Computed values

r2SCAN+rVV10 gives a loss peak (mostly the O-H stretch of weakly hydrogen-bonded OH bonded to Si; the higher in wavenumber of 2 such) in the infrared difference spectrum (after less before, reacting groups only, field normal to the surface, 20 cm-1 line width) of the step O-H* + Ru(EtCp)(dmpd) → O-Ru(dmpd)* + EtCpH (dmpd = 2,4-dimethylpentadienyl) on SiO₂(101) (α-cristobalite, 4.9 single silanols/nm²) (slab model with a cell area of 1.6 nm²) (remark: not checked against measurements; the product may have lower forms) an infrared intensity lost (per cell, as that of one line of the same height) of 8.9 km/mol.
r2SCAN+rVV10 predicts that a loss peak (mostly the Sn-H stretch of SnH bonded to three Si) in the infrared difference spectrum (after less before, reacting groups only, field normal to the surface, 20 cm-1 line width) of the step H* + H* → H2(g) (at neighbouring atoms of two dimers in one row (Si-H and Sn-H)) on H-covered Si(001)-2×1 (2.4 nm² cell) (remark: not checked against measurements; the product may have lower forms) has an infrared intensity lost (per cell, as that of one line of the same height) of 45 km/mol.
r2SCAN+rVV10 gives a loss peak (mostly the P-H stretch of PH bonded to Ga, In and P) in the infrared difference spectrum (after less before, reacting groups only, field normal to the surface, 20 cm-1 line width) of the step Zn(CH3)2(g) + H* → ZnCH3* + CH4(g) (at a surface P atom; with one H on each dimer) on H/In₀.₅Ga₀.₅P(001)-2×2 (slab model with a cell area of 1.3 nm²) (remark: not checked against measurements; the product may have lower forms) an infrared intensity lost (per cell, as that of one line of the same height) of 1.8 km/mol.
r2SCAN+rVV10 predicts that a loss peak (mostly the symmetric C-H stretch of CH3 bonded to O) in the infrared difference spectrum (after less before, reacting groups only, field normal to the surface, 20 cm-1 line width) of the step OMe* + H* → MeOH (earlier: MeOH dissociates at a bond to H) on adsorbate-free Ru(0001) (slab model with a cell area of 1.0 nm²) (remark: not checked against measurements; the product may have lower forms) has an infrared intensity lost (per cell, as that of one line of the same height) of 23 km/mol.